DFT results

According to r²SCAN+rVV10, a shorted capacitor of tetragonal (P4mm) BaTiO₃ (001) on SrO-ended SrRuO₃(001) and under Ag(001) (17 cation planes thick, ending in TiO2, cubic perovskite SrRuO3 and fcc Ag strained to fit the film, abrupt single-domain model, polarized away from the top interface, reached by spontaneous reversal from the opposite polarity, at the interface that the polarization points toward) (remark: not checked against measurements) has an interfacial Ti–Sr contact density (Ti in the film, Sr in the electrode) of 25.4 per nm², a min. contact length (film Ti to electrode Sr) of 3.41 angstrom, an average Ti–Sr contact length (Ti in the film, Sr in the electrode) of 3.41 angstrom, an interfacial Ba–Sr contact density (Ba in the film, Sr in the electrode) of 6.4 per nm², a min. contact length (film Ba to electrode Sr) of 4.00 angstrom and an average Ba–Sr contact length (Ba in the film, Sr in the electrode) of 4.00 angstrom.